Formula, Symmetry, System, Theory, T_c (isotropic Migdal–Eliashberg) [K], expt.
TiCu4Ag, F-43m, -, isotropic Eliashberg theory in r2SCAN, 4.2, -
Ni₃Si₄, R3̄m, -, isotropic Eliashberg theory in r2SCAN, 0.7, -
Sc₆S₅, C2/m, -, isotropic Eliashberg theory in r2SCAN, 0.1, -
Zr₂AlN MAX phase, -, -, isotropic Eliashberg theory in r2SCAN, 0.3, -
Pr₄As₃Se, Cmmm, -, isotropic Eliashberg theory in r2SCAN, 0.0, -
Sc₃GeN₂, P6₃/mmc, -, isotropic Eliashberg theory in r2SCAN, 0.2, -
Ba₂Zn₆Ge₃, P6̄2m, -, isotropic Eliashberg theory in PBEsol, 0.9, -
MoGeAs, C2/m, spin-orbit: if heavy, isotropic Eliashberg theory in r2SCAN, 0.0, -
Sr₈PdN₄, R3̄m, -, isotropic Eliashberg theory in r2SCAN, 0.0, -
CuSe2, Pnnm, -, isotropic Eliashberg theory in r2SCAN, 0.5, CuSe2 (phase not stated): superconducting temperature = 2.43 K
Y₅Ge₃, P6₃/mcm, -, isotropic Eliashberg theory in r2SCAN, 0.0, -
CaCo₂Si₃, Cmcm, -, isotropic Eliashberg theory in r2SCAN, 0.0, -